Q: What does MACE-MPA-0 (machine-learned potential) give for CoZnMg2F8 (space group P-1)?
A: The K_0 is 94 GPa.